With r²SCAN, we obtain for the (100) surface of SrLaScO4 (Cmc21) a valence band maximum below the vacuum level of 5.6 eV. Calculations on the (110) surface of TiSi26C27 (F-43m) with r²SCAN yield a valence band maximum below the vacuum level of 5.6 eV. Calculations on langbeinite-type Ba$_{2}$Zr$_{2}$Si$_{3}$O$_{12}$(110) surface with r²SCAN yield a valence band maximum below the vacuum level of 6.7 eV. With r²SCAN, we obtain for BaAg$_{2}$SnS$_{4}$(0001) surface (#152) a valence band maximum below the vacuum level of 4.3 eV. Calculations on BaAgSF(102) surface (#129) with r²SCAN yield a valence band maximum below the vacuum level of 4.2 eV. With r2SCAN+rVV10, we obtain for Nd$_{3}$S$_{2}$I$_{5}$(010) surface (#62) (remark: 4f levels left out) a valence band maximum below the vacuum level of 6.4 eV. With r2SCAN+rVV10, we obtain for Ga$_{4}$GeSb$_{2}$Te(102) surface (#121) a valence band maximum below the vacuum level of 4.8 eV. Calculations on potassium strontium vanadate(101) surface (#62) with r²SCAN yield a valence band maximum below the vacuum level of 5.3 eV. Calculations on a (100) slab of SrLaO$_{2}$(O$_{2}$) (#38) with r2SCAN+rVV10 yield a valence band maximum below the vacuum level of 4.8 eV. With r²SCAN, we obtain for a (100) slab of diaspore (aluminum oxyhydroxide) a valence band maximum below the vacuum level of 6.9 eV. With r2SCAN+rVV10, we obtain for CaBiO$_{3}$(011) surface (#14) a valence band maximum below the vacuum level of 4.3 eV. Calculations on the (100) surface of SrTeO4 (P21/c) with r2SCAN+rVV10 yield a valence band maximum below the vacuum level of 6.0 eV. With r2SCAN+rVV10, we obtain for aluminum monoselenide(0001) surface (#194) a valence band maximum below the vacuum level of 5.8 eV. With r²SCAN, we obtain for Ba$_{2}$Bi$_{2}$O$_{5}$(100) surface (#14) a valence band maximum below the vacuum level of 5.0 eV. With r²SCAN, we obtain for IrPTe(001) surface (#61) a valence band maximum below the vacuum level of 5.1 eV. Calculations on a (10$\bar{1}$) slab of Cr$_{2}$O(PO$_{4}$) (#15) with r2SCAN+U+rVV10 yield a valence band maximum below the vacuum level of 5.0 eV. With r²SCAN, we obtain for Ti$_{2}$SnO$_{5}$(001) surface (#59) a valence band maximum below the vacuum level of 4.5 eV. With r²SCAN, we obtain for a (100) slab of Al(SO$_{4}$)(OH) (#15) a valence band maximum below the vacuum level of 8.4 eV. Calculations on LiErW$_{2}$O$_{8}$(100) surface (#13) with r²SCAN (remark: 4f levels left out) yield a valence band maximum below the vacuum level of 7.5 eV. Calculations on a (310) slab of Bi$_{2}$(SeO$_{3}$)$_{2}$(SeO$_{4}$) (#15) with r2SCAN+rVV10 yield a valence band maximum below the vacuum level of 6.8 eV. With r2SCAN+rVV10, we obtain for the (001) surface of AlCl3 (C2/m) a valence band maximum below the vacuum level of 8.1 eV. With r²SCAN, we obtain for w-indium nitride(10$\bar{1}$0) surface a valence band maximum below the vacuum level of 5.2 eV. Calculations on MgAs$_{2}$O$_{4}$(110) surface (#135) with r²SCAN yield a valence band maximum below the vacuum level of 6.2 eV. Calculations on Cu$_{2}$HgGeSe$_{2}$S$_{2}$(100) surface (#5) with r²SCAN yield a valence band maximum below the vacuum level of 5.0 eV. With r2SCAN+rVV10, we obtain for Hg$_{2}$CdSe$_{2}$S(100) surface (#36) a valence band maximum below the vacuum level of 5.9 eV. With r²SCAN, we obtain for Ca$_{2}$GaPN$_{4}$(110) surface (#31) a valence band maximum below the vacuum level of 2.8 eV. Calculations on Ruddlesden-Popper Ba$_{2}$ZrO$_{4}$(001) surface with r²SCAN yield a valence band maximum below the vacuum level of 3.9 eV. With r²SCAN, we obtain for In$_{2}$GaP$_{3}$(116) surface (#119) a valence band maximum below the vacuum level of 5.5 eV. With r²SCAN, we obtain for Sc$_{2}$SeS$_{2}$(013) surface (#70) a valence band maximum below the vacuum level of 5.8 eV. With r²SCAN, we obtain for the (0001) surface of CN (R-3m) a valence band maximum below the vacuum level of 6.5 eV. Calculations on Mn$_{2}$Ga$_{2}$S$_{5}$(0001) surface (#164) with r2SCAN+rVV10 yield a valence band maximum below the vacuum level of 4.7 eV. With r²SCAN, we obtain for Ba$_{2}$AgInO$_{4}$(110) surface (#123) a valence band maximum below the vacuum level of 5.1 eV.